Calculated properties

According to DFT-r2SCAN, an In atom (bonded to 5 O; 3.46 Å from the defect) at an O vacancy holding one H (charge +1; as H on metal; the missing O was bonded to 1 In, 1 Ga and 1 Zn; nearest metals Ga at 1.9 Å, Zn at 2.3 Å, In at 2.6 Å, Zn at 3.0 Å and In at 3.5 Å) in amorphous In-Ga-Zn oxide (In:Ga:Zn = 4:2:3) (remark: such values missed their lab check, which had only other elements; a learned potential made the glass) has a quadrupole coupling C_Q of ¹¹⁵In of -150 MHz and a field-gradient asymmetry η of 0.70.
At the DFT-r2SCAN level, titanium-doped SnO2 (space group P42/mnm) with 4.17% of the tin substituted (1.1×10²¹ dopant atoms/cm³) (periodically doped with neutral impurities, r2SCAN cell parameters from before doping, excluding SOC) (remark: the same calculation in HSE06 missed its lab check) shows a calculated change in the band gap on doping (between the host-like band edges) of 0.110 eV.